Simulation summary

MgCl2 (10-14), reaction Mg(PMe3)* + 2 Cl* → Mg vacancy + MgCl2(PMe3)(g) at a top Mg atom (originally bonded to 5 Cl), surface area of 1.56 nm² per cell; HSE06-D3(BJ)//r2SCAN+rVV10 (remark: not checked against measurements); desorption energy (E_des) of the etch product 3.48 eV
NiCl2 (10-14), reaction Ni(C2H5)* + Cl* → Ni vacancy + NiCl(C2H5)(g) at a top Ni atom (originally bonded to 5 Cl), surface area of 1.44 nm² per cell; rev-vdW-DF2//r2SCAN+rVV10 (remark: not checked against measurements; another spin state is close in energy; its electronic state is in doubt); desorption energy (E_des) of the etch product 1.79 eV